DFT results

- cubic Mo₃Si (trimolybdenum silicide) (Pm-3n, cubic), isolated 0.46 nm thick (111) slab, 7 atomic planes, both outermost planes Si, [10-1] transport at 300 K: PBEsol on rescaled r2SCAN geometries (remark: not checked against measurements) ballistic conductance per width G/W at -0.2 eV relative to the Fermi level 1.31 G₀/nm, ballistic conductance per width G/W at -0.1 eV relative to the Fermi level 2.00 G₀/nm, ballistic conductance per width G/W at +0.1 eV relative to the Fermi level 2.50 G₀/nm, ballistic conductance per width G/W at +0.2 eV relative to the Fermi level 1.74 G₀/nm
- surface step H₂* + Cl* → HCl* + H* on an Ru(0001) slab carrying 6.9 preadsorbed Cl atoms per nm², supercell area of 1.02 nm²: harmonic transition-state theory on RPBE//rev-vdW-DF2 log₁₀(k1/s⁻¹), forward step, per site with θ = 1 for each adsorbed reactant, T = 200 °C -1.5, log₁₀(k1/s⁻¹), forward step, per site with θ = 1 for each adsorbed reactant, T = 300 °C 0.3, log₁₀(k1/s⁻¹), forward step, per site with θ = 1 for each adsorbed reactant, T = 400 °C 1.6
- the first intermediate in the aqueous cleavage of the Ga-O bond of [Ga(OH)3-OSi(OH)3]⁻ (a cluster model of a silicate of Ga) by H2O2 (keeping its O-O bond), 3 further explicit waters, etchant at 1 mol/L, a path on which the metal first binds the new group; at this point: with the bond whole and a new group other than water on the metal: B3LYP-D4/C-PCM length of the Ga–O bond to the leaving group 1.847 Å
- AlN (P63mc), recoiling N atom, wurtzite structure, bonded to 4 Al, 192-atom cell at 0 K, kicked along [0.19 0.81 -1 0.17], 14° from pointing at a bonded neighbour, on a line that passes 0.4 Å from the Al atom 1.8 Å ahead, one trajectory after a recoil of 61.6 eV: PBEsol on r2SCAN geometries (remark: not checked against measurements) trajectory maximum of E_pot − E_pot(perfect crystal) 41.78 eV
- the aqueous cleavage of the Si-N bond of SiF3-NHSiH3 (a cluster model of silicon nitride) by HF with acetic acid, 3 further explicit waters, etchant at 1 mol/L, its parts already together, associative path: ωB97M-V/SMD//B3LYP-D4 (remark: this method missed its lab check; the change with temperature is unreliable; ωB97M-V's Si-N barriers are far below those from measured etch rates) Gibbs free energy barrier at 80 °C (largest rise from the reactants or any preceding minimum) 42.2 kJ/mol, base-10 logarithm of the per-bond Eyring rate in s⁻¹ at 80 °C and a pre-associated etchant concentration of 1 mol L⁻¹ 6.6
- reaction Hf(N(CH3)2)2(NH2)* → Hf(HN(CH3)2)(N(CH3)2)(NH)* on Hf/N-terminated HfN(100): optB88-vdW//rev-vdW-DF2 (remark: the same calculation in rev-vdW-DF2 missed its lab check; the program warned about an electronic state) activation barrier relative to the adsorbed reactant 1.17 eV
- gas-phase dissociation CHF=CH⁻ → CHFC⁻ + H, parent molecule: 2-fluorovinyl radical: ωB97M-V//ωB97X-D3(BJ) (remark: not checked against measurements) ΔE of dissociation at 0 K 3.83 eV
- wet chemical oxidation of the Si-Si bond of SiH(SiH₃)F-SiH₃ (Si cluster model) with aqueous H₂O₂, reactants plus 3 explicit H2O, etchant conc. 1 M, multistep oxidative route: ωB97M-V/C-PCM//B3LYP-D4 (remark: this method missed its lab check) ΔG(separated reactants → reactant complex) at 25 °C 22.2 kJ/mol, Gibbs free energy of the intermediate (adduct) relative to the separated reactants at 25 °C 51.7 kJ/mol, Gibbs free energy of TS2 (Si–O formation, Si–Si and O–O cleavage, H transfer) relative to the separated reactants at 25 °C 83.8 kJ/mol, ΔG of the product complex vs. separated reactants (25 °C) -506.7 kJ/mol